We ran r2SCAN+rVV10 on a surface O atom (bonded to 2 Ti, and to Al of the adsorbate; level with the adsorbate-free surface's top heavy atom) beside intact adsorbed AlEt3 on bare anatase TiO2(101) (coverage 0.86 per nm²) (remark: at best metastable, as a reacted form is lower) and found that its min. O-Ti bond distance is 1.87 Å, its longest O–Ti bond length is 1.95 Å and its bond length between surface O and adsorbate Al is 1.82 Å.